TASK predicts that ordered Mg$_{0.5}$Zn$_{0.5}$SnAs$_2$ in I$\bar{4}$ has an average electron effective mass of 0.09 mₑ.